Simulation summary

[r2SCAN meta-GGA] sodium borohydride (P42/nmc): volume = 8.9 Å³/atom